Simulation summary

1. Ga4Ge2RuY2 (I4/mmm, #139): r²SCAN formation energy -0.63 eV atom⁻¹